DFT results

H-doped asymmetric (10 -6 -4 1)/(8 -6 -2 -9) grain boundary (70°) in hcp Ru, putative ground state, 1.99 solutes/nm² by PBEsol (remark: not checked against measurements) → segregation energy from its most stable site in bulk Ru (negative if bound) (mean per solute atom) -0.38 eV